Ga₂Te₅ [I4/m] by r²SCAN+rVV10, averaged at 300 K -> mean hole mass 0.49 mₑ
BrScTe [Pmmn] by r²SCAN, averaged at 300 K -> mean hole mass 0.40 mₑ
Mn₂N₂Sr [P3̄m1] by r²SCAN, averaged at 300 K -> mean hole mass 0.77 mₑ
CaIn₂P₂ [P6₃/mmc] by r²SCAN, averaged at 300 K -> mean hole mass 0.22 mₑ
MnPSe₃ [R3̄] by r²SCAN+rVV10, averaged at 300 K -> mean hole mass 2.28 mₑ
CsSbI4 [Cmcm] by r²SCAN, averaged at 300 K -> mean hole mass 0.289 mₑ
AgTaO3 [R-3c] by r²SCAN, averaged at 300 K -> mean hole mass 2.67 mₑ
FeLi₄Sb₂ [Pma2] by r²SCAN, averaged at 300 K -> mean hole mass 0.47 mₑ
Ca₂Nb₃O₁₀Tl [P2₁/c] by r²SCAN, averaged at 300 K -> mean hole mass 2.04 mₑ
Sr6Si2NH [R-3] by r²SCAN, averaged at 300 K -> mean hole mass 0.41 mₑ
Br₂O₂Sr₂Zn [I4/mmm] by r²SCAN+rVV10, averaged at 300 K -> mean hole mass 0.74 mₑ
BaHgSe₂ [Pnma] by r²SCAN+rVV10, averaged at 300 K -> mean hole mass 0.50 mₑ
BiCl₂Sb [C2/m] by r²SCAN+rVV10, averaged at 300 K -> mean hole mass 0.57 mₑ
Al₄O₇Sr [C2/c] by r²SCAN, averaged at 300 K -> mean hole mass 2.07 mₑ
antiperovskite Sr3SbN [Pm-3m] by r²SCAN+rVV10, averaged at 300 K -> mean hole mass 0.45 mₑ
O₁₆Sn₃Sr₈Ti [Immm] by r²SCAN, averaged at 300 K -> mean hole mass 1.81 mₑ
Li₂O₇SrV₂ [I4/mmm] by r²SCAN, averaged at 300 K -> mean hole mass 2.06 mₑ
O₆Sb₂Sr [R32] by a calculation of effective masses (r²SCAN on HSE06's structure, without spin-orbit coupling) -> mean hole mass 2.07 mₑ, density-of-states mass of the electrons 0.46 mₑ, electron mass in the lightest direction 0.37 mₑ, electron mass in the heaviest direction 0.50 mₑ, electrons' distance to the next band at their edge 5.00 eV, density-of-states mass of the holes 6.70 mₑ
PdS₄Zr₂ [Pm] by r²SCAN, averaged at 300 K -> mean hole mass 0.83 mₑ
PbS₂Se₂Sn₃ [Pm] by r²SCAN, averaged at 300 K -> mean hole mass 0.40 mₑ
CCdN₂ [R3̄m] by r²SCAN, averaged at 300 K -> mean hole mass 0.845 mₑ
BeN₂Sn [Pna2₁] by r²SCAN, averaged at 300 K -> mean hole mass 0.96 mₑ
AgBiCl₂S [Cmcm] by r²SCAN, averaged at 300 K -> mean hole mass 1.13 mₑ
Li₃Se₄V [P4̄3m] by r²SCAN, averaged at 300 K -> mean hole mass 1.639 mₑ